Computed values

Crystal	Symmetry	System	Method	Remark	Result
Ti2AlC	P63/mmc	neutral C vacancy, removed C referred to the pure element	PBEsol on rescaled r²SCAN geometries	not checked against measurements	defect formation energy 3.17 eV
InGaZnO4 with an amorphous structure	-	O atom (bonded to 2 In, 1 Ga and 1 Zn; 3.35 Å from the defect) at an O vacancy (charge +2; the missing O was bonded to 1 In, 1 Ga and 1 Zn; nearest metals Ga at 2.3 Å, In at 2.5 Å, Zn at 2.7 Å, Ga at 2.7 Å and Ga at 3.2 Å)	LAK on r²SCAN geometries	such values missed their lab check; a learned potential made the glass	quadrupole coupling C_Q of ¹⁷O 2.14 MHz
orthorhombic AlHf	Cmcm, #63	hafnium-on-aluminum antisite defect	RPBE + defect scattering theory	not checked against measurements	residual resistivity in the dilute limit (averaged over directions) 32.9 μΩ cm per at.%
bare Si0.5Ge0.5(100) in the p(2×2) buckled-dimer reconstruction	-	reaction SiHCl3 → SiHCl2* + Cl*, 1.22 nm² supercell, gas pressure 10 Pa	transition-state theory on r²SCAN+rVV10	this method missed its lab check on sticking probabilities; a lower path may exist; one random arrangement of the alloy	Arrhenius activation energy of the reaction from the adsorbed state (250 °C) 0.28 eV; log10 of the prefactor of the reaction from the adsorbed state in s⁻¹ (250 °C) 11.8; log10 of the rate constant of the reaction from the adsorbed state in s⁻¹ (250 °C) 9.1; log10 of the reverse rate constant in s⁻¹ (250 °C) -6.5; log10 of the reaction probability per collision (250 °C) -3.6
gas-phase ion-pair formation e⁻ + Hdmap → (CH3)2NCH2C(CH3)OH⁺ (rearranged) + H⁻ + e⁻	-	parent molecule: 1-dimethylamino-2-propanol	ωB97M-V//ωB97X-D3(BJ)	not checked against measurements	thermochemical threshold energy at 0 K 7.97 eV
W(110), with half a layer of O in threefold hollows (2×1) versus amorphous SiO2 with 4.1 OH per nm²	-	initial uptake of HfCl4 with no inhibitor, P_prec = 10 Pa	transition-state theory on optB88-vdW//r²SCAN+rVV10 (no better than guessing on published processes)	r2SCAN+rVV10 missed its lab check on sticking probabilities; first steps on ideal surfaces, not a film's selectivity; one patch of a glass that a learned potential made; the limits are for a further step that takes 1 s or no time; the slab has a lower form; this approach missed its lab check on selectivity; uptake on O-covered W may be too high	lower limit of log10 of the uptake rate on O-covered W over that on SiO2 (350 °C) -2.9; upper limit of log10 of the uptake rate on O-covered W over that on SiO2 (350 °C) 0.1
amorphous ternary oxide containing indium and gallium in a mole ratio of 1 to 5	-	H atom (of a hydroxyl; nearest O at 0.965 and 2.31 Å; its O has Ga at 1.94 Å (which has 5 O), In at 2.18 Å (5 O)) at interstitial H (charge -1; as a hydroxyl; nearest metals Ga at 2.4 Å, Ga at 2.7 Å, In at 2.7 Å, Ga at 2.9 Å and Ga at 3.6 Å)	HSE06 on r²SCAN geometries	such values missed their lab check, which had only other elements; a learned potential made the glass; metals trap two of the electrons, and in HSE06 such forms are almost never as stable as charge +1; includes a lasting rearrangement of the glass	quadrupole coupling C_Q of ²H 0.305 MHz; field-gradient asymmetry η 0.06
gaseous SiMe3(iPr-amd)	-	iPr-amd: N,N'-diisopropylacetamidinato	PBE0-D3(BJ)	-	dipole moment 2.29 D; HOMO energy -6.06 eV; calculated HOMO-LUMO gap 5.75 eV; zero-point energy 937.0 kJ/mol; standard entropy at 298 K 592 J/(mol K); harmonic wavenumber of the strongest infrared band 1712 cm-1
orthorhombic Pca2₁ HfO2	-	(001) film, -1% biaxial strain, homogeneous switching with exchange of the polar and spacer layers	r2SCAN meta-GGA	not checked against measurements	switching barrier 88.6 meV per formula unit; spontaneous polarization (half the charge switched along c) 55.4 μC/cm²
Sc-doped wurtzite AlN with Sc on 50% of cation sites	-	(0001) film, equibiaxial strain +2%, one SQS realization, cell contents Al24Sc24N48	r²SCAN+rVV10	-	mean Bader charge of Al 2.50 e; mean Bader charge of Sc 1.89 e; mean Bader charge of N -2.19 e
hydrogenated amorphous silicon, with 10% H (modelled as H12Si108)	-	one CH4 molecule, at one cell's lowest site, centred 2.53 Å from the nearest atom of the undisturbed glass, closest contact H to H 2.21 Å	rev-vdW-DF2 on r²SCAN+rVV10 geometries	not checked against measurements; a learned potential made the glass	solution energy (from the free gas, negative if bound) -0.32 eV
the transition state in the aqueous cleavage of the Al-O bond of Al(OH)F(H2O)-OAl(OH)2(H2O) (a cluster model of Al2O3) by water	-	3 further explicit waters, in pure water, hydrolysis; at this point: Al-O breaks and H transfer	ωB97M-V/SMD//B3LYP-D4	-	Al-O Wiberg bond order (bond to the leaving group) 0.12; intrinsic atomic orbital charge on the central Al 1.57 e; intrinsic atomic orbital charge on the leaving O -0.93 e